PBEsol gives ZrFeNi6 (space group P4/mmm) a single-crystal elastic constant C13 of 165.5 GPa, a single-crystal elastic constant C33 of 286.0 GPa, a single-crystal elastic constant C44 of 125.2 GPa, a largest single-site spin moment (m_max) of 3.019 Bohr magnetons, a Poisson's ratio ν_H in the Hill approximation of 0.307 and a v_L (polycrystal) of 6.033 km s⁻¹.
LDA gives BaSnCl4 (space group P4/mmm) a single-crystal elastic constant C13 of 36.30 GPa, a single-crystal elastic constant C33 of 79.34 GPa, a single-crystal elastic constant C44 of 8.71 GPa, a Poisson's ratio ν_H in the Hill approximation of 0.378, a v_L (polycrystal) of 4.109 km s⁻¹ and an isotropic aggregate V_S of 1.820 km s⁻¹.